Calculated properties

GaAs, interstitial H (H(i)), defect charge of +1
functional: HSE
remark: from a small supercell, whose images affect the defect strongly; rough, as an atom is too loosely held to be harmonic
spring constant for stretching between hydrogen and the closest arsenic atom: 14.2 eV/Å²
spring constant for stretching between hydrogen and the closest gallium atom: 0.9 eV/Å²
H–Ga stretching force constant for the 2nd to 4th nearest Ga atoms: 0.1 eV/Å²
H–As stretching force constant for the 2nd to 4th nearest As atoms: 0.5 eV/Å²